Simulation summary

At the GGA-PBEsol level, a neutral vacant Mg site (Va_Mg) (8-fold site) in Ba3SrMg4 (space group P4/mmm) (32-atom simulation cell) shows a density of states within about 0.4 eV of the Fermi level of 1.000 states/eV per atom.

At the r²SCAN level, a neutral Zn-on-Ga antisite (Zn_Ga) in SrCa2Zn2Ga2 (space group R-3m) (28-atom simulation cell) shows a density of states within about 0.4 eV of the Fermi level of 0.424 states/eV per atom.

According to AM05, Au5Sn (space group R32) has a density of states within about 0.4 eV of the Fermi level of 0.285 states/eV per atom.

At the GGA-PBEsol level, Pb substituting for Mg in BaCaMg (space group C2/m) (1 in 12) (remark: doubtful: the average over energy may be far from the value at the Fermi level itself, and can even change the other way) shows a density of states within about 0.4 eV of the Fermi level of 1.196 states/eV per atom.

According to r2SCAN+rVV10, a neutral vacant Cr site (Va_Cr) in Ti4CrPd3 (space group P4/mmm) (32-atom simulation cell) has a density of states within about 0.4 eV of the Fermi level of 1.107 states/eV per atom.

At the HSEsol+SOC level, I substituting for S in 1T-TaS2 (space group P-3m1) (25% I) shows a density of states within about 0.4 eV of the Fermi level of 0.424 states/eV per atom.

According to GGA-PBEsol, a Ga-for-Pt substitution (Ga_Pt) (site 2 of 2) in FePt3 (space group P4/mmm) (on 1 of 24 sublattice sites) has a density of states within about 0.4 eV of the Fermi level of 0.883 states/eV per atom, a net spin moment of the cell of 0.092 μB and a largest spin moment on one atom of 3.295 μB.

According to HSE06, a Ga-for-Ge substitution (Ga_Ge) in La2Cu2GeSn (space group P-6m2) (on 1 of 4 sublattice sites) has a density of states within about 0.4 eV of the Fermi level of 0.301 states/eV per atom.